cubic InCoMnNb (F-43m), using the NbMnCoAl cell parameters
functional: GGA-PBE
density of states at the Fermi level: 0.152 states/eV per atom
mean Fermi velocity: 1.788 10⁵ m/s